First-principles data

## RP Sr$_3$Ti$_2$O$_7$, (001) film at +1% biaxial strain, space group Fmm2, the ideal Ruddlesden-Popper cell's axes a ≤ b
DFT-PBEsol results
remark: the same calculation in PBEsol on the r2SCAN+rVV10 structure missed its lab check; its symmetry isn't settled
optical relative permittivity parallel to a: 5.48
bb component of the electronic dielectric tensor: 5.48
c-axis electronic dielectric constant: 5.28

## an isolated pair of neutral N and Mn atoms, lowest electronic state found, head-on collision, by centre-of-mass energy
scalar-relativistic Hartree-Fock results
remark: not checked against measurements
r$_{min}$ at 10 eV: 1.202 angstrom
r$_{min}$ at 30 eV: 0.940 angstrom
r$_{min}$ at 100 eV: 0.718 angstrom
r$_{min}$ at 300 eV: 0.542 angstrom
r$_{min}$ at 1000 eV: 0.3537 angstrom
r$_{min}$ at 3000 eV: 0.2191 angstrom

## amorphous InGaZnO$_4$ with 6.9 OH/nm², reaction O-H* + O-Sn(NMe2)3* → (O)2Sn(NMe2)2* + HNMe2 (later ligand exchange; following O-H* + Sn(NMe2)4 → O-Sn(NMe2)3* + HNMe2; the grafted Sn is bonded to two O of the surface), lateral cell area of 1.16 nm²
transition-state theory on r2SCAN+rVV10 results
remark: this method missed its lab check on barriers; one patch of a glass that a learned potential made; the products lie above the transition state
log10 k (k in s⁻¹) at 100 °C: 1.2
log10 k (k in s⁻¹) at 200 °C: 3.5
log10 k (k in s⁻¹) at 300 °C: 4.9
log10 k (k in s⁻¹) at 400 °C: 6.0

## gas-phase reaction Sb(SiMe3)3 + H2O → Sb(SiMe3)2(OH) + SiHMe3
transition-state theory on PBE0-D3(BJ) results
remark: not checked against measurements; the barrier from the reactants' complex may be much higher
log10 k$_{eff}$ (s⁻¹) per molecule at 100 Pa co-reactant pressure and 200 °C: -21.2
log10 k$_{eff}$ (s⁻¹) per molecule at 100 Pa co-reactant pressure and 300 °C: -16.9
log10 k$_{eff}$ (s⁻¹) per molecule at 100 Pa co-reactant pressure and 400 °C: -14.0

## amorphous ternary oxide containing indium and gallium in a mole ratio of 1 to 5, O atom (bonded to 2 In and 1 Ga at 1.82 to 2.14 Å), melt-quench model no. 1, without defects
r2SCAN with semicore states results
remark: such values missed their lab check; a learned potential made the glass
nuclear quadrupole coupling constant C_Q of ¹⁷O: 3.20 MHz

## Si-terminated bare CoSi$_2$(111) surface (outermost trilayer Si-Co-Si), C atom (bonded to H and 2 C; one of 5 alike) of intact adsorbed MgCp2, adsorbed at an areal density of 0.91/nm²
r2SCAN+rVV10 results
remark: partly dissociated, with a bond stretched by over 18%
d(C–H): 1.08 angstrom
min. C-C bond distance: 1.38 angstrom
d$_{max}$(C–C): 1.45 angstrom
height above the topmost non-hydrogen atom of the adsorbate-free surface: 2.8 angstrom

## CH3NH2 adsorbed on N-terminated ε-TaN(10-11)
rev-vdW-DF2 results
minimum adsorbate–surface N–Ta distance: 2.28 angstrom
internal C-H bond length of the adsorbate: 1.10 angstrom
internal C-N bond length of the adsorbate: 1.49 angstrom
internal N-H bond length of the adsorbate: 1.03 angstrom

## SiC (F-43m), In on Si's site at the coherent twin boundary on (111), a rotation twin, charge -1
HSE06 on r2SCAN geometries results
remark: not checked against measurements
dopant segregation energy at the site closest to the fault plane, taken from the side of the polar fault with the lower dopant energy, negative values meaning segregation is favored: -0.029 eV

## SiO$_2$(101) (α-cristobalite, single SiOH: 4.9 nm⁻²), Si atom (in a molecule with no bond to the surface; bonded to N and 3 C) of intact adsorbed SiMe3(NEt2), adsorbed at an areal density of 0.61/nm²
PBEsol ΔSCF on r2SCAN+rVV10 geometries results
remark: not checked against measurements
core-level Si 2p3/2 binding-energy shift (relative to Si bonded to N and 3 C in gaseous SiMe3(NEt2)): 0.15 eV

## N_O defect in a-In-Ga-Zn-O with a cation ratio of In:Ga:Zn = 3:2:1, oxygen site, original nearest neighbors: Ga 1.97 Å, In 2.12 Å, In 2.19 Å, In 2.22 Å
DFT-r2SCAN results
remark: a learned potential made the glass; not checked against measurements, and a related check on crystals missed; one site in one model
reaction energy E$_r$ for occupying the vacant O site from ½N$_2$ (charge state going from 0 to -1, electron chemical potential at the CBM, negative if downhill): 0.57 eV
reaction energy E$_r$ for occupying the vacant O site from ½N$_2$ (charge state going from +2 to -1, electron chemical potential at the CBM, negative if downhill): 1.06 eV

## hydroxylated β-Ga$_2$O$_3$(010) surface with 5.8 terminal and 5.8 bridging OH groups per nm², surface Ga atom (bonded to 4 O; 3.4 Å below the surface's top heavy atom; one of 4 alike)
r2SCAN ΔSCF on r2SCAN+rVV10 geometries results
remark: its lab check passed, but had no case like this
gallium 2p3/2 core-electron binding energy shift (ΔCEBE) from the same level in the substrate: 0.22 eV
Ga 2p3/2 core-level shift excluding final-state screening, relative to the same line of the substrate: 0.24 eV
final-state relaxation term in BE(Ga 2p3/2) − BE(substrate Ga 2p3/2): -0.02 eV

## Ru$_2$Al$_3$ (I4/mmm), Os$_2$Al$_3$-type crystal, [001] tensile test, cell otherwise free to relax
DFT-PBEsol results
tensile stress (true) at 15% extension: 15.6 GPa
tensile stress (true) at 17.5% extension: 15.8 GPa
tensile stress (true) at 20% extension: 15.5 GPa
tensile stress (true) at 22.5% extension: 14.7 GPa

## gas-phase dissociative ionization e⁻ + IrCp(CO)(py) → IrCp(CO) + pyridine⁺ + 2 e⁻, py: pyridine
ωB97M-V//ωB97X-D3(BJ) results
remark: not checked against measurements; a ground state's spin is unsure
thermodynamic threshold (T = 0 K): 10.91 eV

## the aqueous cleavage of the Ti-N bond of Ti(OOH)(OH)2-NHTi(OH)3 (a cluster model of titanium nitride in peroxide) by HCl, 3 further explicit waters, etchant at 1 mol/L, its parts already together, a path on which the metal first binds the new group
r2SCAN-D4/SMD//B3LYP-D4 results
remark: this method missed its lab check; includes the metal's uptake of water; the metal may hold too few waters; forms with a further bridge, which can be much lower, were left out
G$_{rel}$ of the reactant complex (RC) at 25 °C, with the infinitely separated reactants set to zero: -16.2 kJ mol⁻¹
free energy of the Ti–Cl bond-forming transition state TS1 relative to the isolated reactants at 25 °C: 20.9 kJ mol⁻¹
relative Gibbs energy ΔG of the intermediate (bond uncleaved, incoming non-water group bound to the metal, 25 °C, separated reactants as zero): -17.2 kJ mol⁻¹
Gibbs free energy of TS2 (Ti–N bond cleavage) relative to the separated reactants at 25 °C: 7.6 kJ mol⁻¹
Gibbs free energy change from the separated reactants to the product complex at 25 °C: -61.4 kJ mol⁻¹

## Ru(0001) slab with H adatoms in threefold fcc sites at full monolayer coverage, N atom (bonded to 2 C and Hf; N-C 1.45 Å, N-Hf 2.14 Å) of intact adsorbed Hf(NMe2)4, adsorbed at an areal density of 0.99/nm²
PBEsol ΔSCF on r2SCAN+rVV10 geometries results
remark: not checked against measurements; partly dissociated, with a bond stretched by over 18%; a bond of the surface opens
work-function-corrected N 1s BE shift (adsorbate-free surface Φ added) relative to N bonded to 2 C and Hf in gas-phase TDMAHf: -0.65 eV

## rearranged, initially bare β-Si$_3$N$_4$(0001) with 4.0 N/nm² each replaced by 3 Cl, removal of one surface atom as SiCl4(g), A = 1.50 nm² per surface cell
r2SCAN+rVV10 results
remark: not checked against measurements; a rebuilt layer, which a real surface needn't reach; an upper bound
energy of removal at the most favourable site found, using surface ligands where any are needed: 2.75 eV

## gas-phase reaction [AlBr3]2 → 2 AlBr3
a collision-limit estimate on PBE0-D3(BJ) results
remark: not checked against measurements
log10 k$_∞$ (s⁻¹), upper bound, 200 °C: 5.0
log10 k$_∞$ (s⁻¹), upper bound, 300 °C: 7.5
log10 k$_∞$ (s⁻¹), upper bound, 400 °C: 9.2

## monoclinic HfO$_2$, hafnium–oxygen divacancy (V$_\text{Hf}$–V$_\text{O}$), O site (3 × Hf, 2.04–2.14 Å), q = -2
DFT-r2SCAN results
remark: such values missed their lab check, which had only other elements; the frozen core may make Hf's shifts 10 to 20% too large
Hf 4f binding energy shift relative to defect-free bulk in the initial-state approximation (single atom 2.7 Å from the defect centre): -0.47 eV
Hf 4f binding energy shift relative to defect-free bulk in the initial-state approximation (single atom 3.1 Å from the defect centre): -0.05 eV
ΔE$_B$(Hf 4f) relative to the perfect crystal (initial state, mean of 2 atoms 3.7 Å from the defect centre): -0.79 eV
Hf 4f binding energy shift relative to defect-free bulk in the initial-state approximation (single atom 4.3 Å from the defect centre): -0.63 eV

## GaN, Hg incorporated on the Ga sublattice
DFT-HSE06 results
remark: a charge may not be stable; the host's gap may be too narrow; not checked against measurements
ε(1+/0) − E$_v$: 0.19 eV
E$_c$ − ε(1+/0): 3.02 eV
ε(0/1−) − E$_v$: 0.69 eV
E$_c$ − ε(0/1−): 2.52 eV
expt.: GaN (wurtzite, P63mc): defect level above the valence band 0.41 eV (for Hg, acceptor, Ga site), defect level above the valence band 0.8 eV (for Hg, acceptor, Ga site)

## wurtzite AlN with Zn on 8.33% of the cation sites and Ta on 4.17% of the cation sites, stress-free, one quasi-random Al42Zn4Ta2N48 cell, single domain
DFT (LDA) results
remark: not checked against measurements
C11: 368 GPa
C12: 143 GPa
C13: 119 GPa
C33: 334 GPa
C44: 105 GPa

## Mo(110), with half a layer of O in threefold hollows (2×1), O atom (in CHO2; bonded to C, and to 2 Mo of the surface) of reacted HCOOH (split into CHO2 (on Mo) and H (on O)), coverage 0.89 per nm²
PBEsol ΔSCF on r2SCAN+rVV10 geometries results
remark: other products may be lower
O 1s BE (vs. E$_F$, one-point calibration to experiment): 532.19 eV

## AlN (P6$_3$mc), ordered alloy with Ge substituting for 1 of 8 Al atoms, hexagonal wurtzite, P3m1-symmetric Al$_7$GeN$_8$ cell with no net charge, shear deformation in the (10-10)[-12-10] system, otherwise stress-free
DFT-PBEsol results
τ$_{true}$ at shear strain γ = 21%: 14.5 GPa
τ$_{true}$ at shear strain γ = 24.5%: 14.9 GPa
τ$_{true}$ at shear strain γ = 26.2%: 14.6 GPa
τ$_{true}$ at shear strain γ = 28%: 14.1 GPa

## gas-phase reaction Sc(allyl)3 → Sc(allyl)2 + allyl
CCSD(T)//PBE0-D3(BJ) results
remark: not checked against measurements; the program warned about an electronic state
reaction enthalpy for bond cleavage at 298 K: 304.0 kJ mol⁻¹

## H-terminated Si(110) (one H per top Si atom) with 3.2 HF per nm² adsorbed, A = 1.25 nm² per surface cell
r2SCAN+rVV10 results
remark: a rebuilt layer, which a real surface needn't reach
mean atoms-in-molecules (AIM) charge by Bader partitioning for added F with Si coordination number 1: -0.87 e
mean bonded F-Si interatomic distance, added F attached to 1 Si: 1.590 angstrom

## alpha-Al2O3 (R-3c), vacancy of Al next to interstitial H, charge -1, spin 1/2, about C1 symmetry, nucleus: Al with 6 O at 1.75 to 2.08 Å, 1.94 Å from the atom with the most spin
r2SCAN on HSE06 geometries results
²⁷Al nuclear quadrupole coupling constant (NQCC): -5.17 MHz
spin-up minus spin-down electron count in the atom's Voronoi cell: -0.006 electrons

## reaction Rh(cod)(Cp)* + O* → Rh(cyclo[CCH2CH2CHCHCH2CH2CH])(Cp)* + OH* on Rh(211), cod: 1,5-cyclooctadiene
rev-vdW-DF2 results
remark: this method puts whole depositions too far uphill
surface reaction energy ΔE, each adsorbate in its own cell: -1.67 eV

## bare Cu(111) surface, reaction [C6H6N]* + Hf(OtBu)4 → OtBu* + [C6H6N]Hf(OtBu)3 (Hf(OtBu)4 = tetrakis(tert-butoxo)hafnium) at a full inhibitor layer of aniline (bound by aniline → C6H6N* + ½ H2; 5.4 per nm²), slab cell with a surface area of 1.48 nm²
r2SCAN+rVV10 results
remark: not checked against measurements; a surface atom is drawn up, over an unknown barrier
reaction energy to the adsorbed products, relative to the separated reactants: 1.54 eV
reaction energy between isolated reactants and isolated products: 2.66 eV

## phosphosilicate glass with one P to eight Si (modelled as Si32P4O74), reaction Si-O + NH3 → Si-NH2 + H-O of one molecule with one Si-O bond, at the bond with the lowest transition state found
rev-vdW-DF2 on r2SCAN+rVV10 geometries results
remark: barely checked against measurements; the glass is a bond-switching model; probably about 0.2 eV too low, to judge by coupled cluster on molecules; a higher saddle may lie on the way
reaction barrier measured from the molecule's most stable state beside the bond: 1.09 eV

## Zn atom inserted into amorphous Si$_4$O$_5$N$_2$, E$_F$ = E$_g$/2 above the VBM
PBEsol on r2SCAN geometries results
remark: not checked against measurements; a learned potential made the glass; no lower charge was tried
stable charge state q: 0.00 e

## Ge–O bond cleavage in Ge(OH)$_2$F-OSiH$_3$ (a cluster model of SiGe oxide) by H$_3$PO$_4$ in aqueous solution, plus 3 explicit H2O, etchant conc. 1 M, proceeding associatively
ωB97M-V/SMD//B3LYP-D4 results
remark: this method missed its lab check; the change with temperature is unreliable
activation free energy at 80 °C (largest rise from the reactants or any earlier minimum): 62.2 kJ mol⁻¹
per-bond log10 TST rate (rate in s⁻¹) for 1 M etchant at T = 80 °C: 3.7
activation free energy at 160 °C (largest rise from the reactants or any earlier minimum): 80.7 kJ mol⁻¹
per-bond log10 TST rate (rate in s⁻¹) for 1 M etchant at T = 160 °C: 3.2

## Ti(CH$_2$)(CH$_3$) on the mixed nitrogen/titanium-terminated TiN (100) surface
optB88-vdW//rev-vdW-DF2 results
remark: the same calculation in rev-vdW-DF2 missed its lab check
formation energy with Ti(s), CH$_4$(g) and H$_2$(g) as reference states: 1.65 eV

## CHOH* → COH* + H* on the Al-terminated θ-CuAl$_2$(001) surface
rev-vdW-DF2 results
remark: not checked against measurements
surface reaction energy ΔE, each adsorbate in its own cell: 1.04 eV